[r²SCAN+rVV10] unsupported (-111) nanosheet comprising 6 cationic layers of m-HfO2 (P21/c), bare, doped with 1 La for Hf and 1 F for O per 44 Å² cell, dopants in the second cation layer (remark: not checked against measurements): shortest La–F distance = 3.60 Å, avg. bond-vector change (far from dopants) = 0.02 Å